Simulation summary

BaN6 (Fddd); B3LYP+SOC; volume 18 A^3/atom